Within r²SCAN, trigonal BaSb2O6(10-11) surface (P-31m) is found to have a surface energy σ of 0.88 J/m2.